Hf3ZrO8 (P-4m2) (+0.75% biaxial strain in the (100) plane) was studied in GGA-PBEsol, where its energy relative to the unstrained cell equals 0.991 meV/atom and its mean in-plane stress, positive in tension equals 2.222 GPa. SiGe3O8 (No. 71) (biaxially strained by +1.5% in the (001) plane) was studied in MACE-MPA-0 (machine-learned potential), where its energy relative to the unstrained cell equals 8.129 meV/atom and its mean in-plane stress, positive in tension equals 9.072 GPa.